Calculated properties

Within GGA-PBEsol, BAlSbAs (space group Pc) ((2,2) superlattice) is found to have a mean separation ⟨d⟩ between antimony and its 4 closest neighbors of 2.470 angstrom and a mean separation ⟨d⟩ between arsenic and its 4 closest neighbors of 2.291 angstrom.
AuSn2Sb2 (space group Aea2) (1 + 1 superlattice) was studied in GGA-PBE, where its mean separation ⟨d⟩ between antimony and its 4 closest neighbors equals 3.005 angstrom.
Within GGA-PBE, Ga$_2$In$_2$P$_2$SbAs (space group Pmm2) ((3,3) superlattice) is found to have a mean separation ⟨d⟩ between antimony and its 4 closest neighbors of 2.718 angstrom.
Al3PSbAs (space group Pmm2) (2 + 2 superlattice) was studied in GGA-PBEsol, where its mean separation ⟨d⟩ between antimony and its 4 closest neighbors equals 2.620 angstrom.
Within GGA-PBE, AlGaSbAs (space group Pc) ((2,2) superlattice) is found to have a mean separation ⟨d⟩ between antimony and its 4 closest neighbors of 2.667 angstrom and a mean separation ⟨d⟩ between arsenic and its 4 closest neighbors of 2.518 angstrom.
Ga$_3$InAs$_2$Sb$_2$ (space group Pm) was studied in GGA-PBEsol, where its mean separation ⟨d⟩ between antimony and its 4 closest neighbors equals 2.679 angstrom.
GaAlSb2 (space group Cm) was studied in GGA-PBEsol, where its mean separation ⟨d⟩ between antimony and its 4 closest neighbors equals 2.659 angstrom.